Simulation summary

Calculations on Mo2CSi (space group P63/mmc) with PBEsol yield an average DOS within approximately ±0.2 eV of the Fermi level of 0.586 states/eV per atom.
With LDA, we obtain for CaMgGe (space group P63/mmc) (on the lattice of CaZnGe) an average DOS within approximately ±0.2 eV of the Fermi level of 0.103 states/eV per atom.